Calculated properties

Formula; Symmetry; System; Method; Result; lab value
Ti2VCN2; P3m1; neutral N vacancy (next to 6 Ti), 24-atom cell, from the pure elements; PET-OMAD-S (machine-learned potential); formation energy 2.8 eV; -
Pb₃SnS₄; Cmmm; neutral S vacancy (next to 5 Pb and 1 Sn), 32-site supercell, all Δμ = 0 relative to the elemental phases; PBEsol; formation energy 2.0 eV; -
AlAg; R3̄m; (112̄0) surface, 4.4 Å thick film; PBEsol; "mean NN distance 2.764 Å; extent of the slab's atomic coordinates along the surface normal 2.904 Å; minimum interatomic distance 2.762 Å"; -
RhRu; R3̄m; (112̄0) surface, 5.4 Å thick film; PBE; work function Φ 4.7 eV; -
MoTiN₂; P6̄m2; (112̄0) surface, 7.1 Å thick film; PBEsol; work function Φ 4.1 eV; -
CuTh₂; I4/mcm; neutral Cu-on-Th antisite defect, periodic cell with 24 atoms; r2SCAN; average DOS within approximately ±0.4 eV of the Fermi level 1.079 states/eV per atom; -
sodium antimonite; C2/c; (110) surface, 9.2 Å thick film; r2SCAN; surface formation energy 0.4 J m⁻²; -
cesium triiodide; Pnma; (001) surface, 10.5 Å thick film; MACE-MPA-0 (machine-learned potential); surface formation energy 0.1 J m⁻²; -
BiSbSe₃; R3m; two-dimensional crystal, 2L; PET-MAD-S 1.6+D3(BJ) (machine-learned potential); cleavage energy E_cl 0.4 J m⁻²; -
GaAlP2; P3m1; (11-20) surface, 5.8 Å film; PBE; "mean NN distance 2.347 Å; extent of the slab's atomic coordinates along the surface normal 4.254 Å; minimum interatomic distance 2.318 Å"; -
Co₂TaTiSi₂; Pmn2₁; (100) surface, 7.3 Å thick film; PBEsol; work function Φ 4.6 eV; -
zinc blende mercury selenide; -; (110) surface, 11.1 Å thick film; PBE; ionization potential (IP) 5.3 eV; HgSe (F-43m): ionisation energy = 5.8 eV (photoelectric threshold)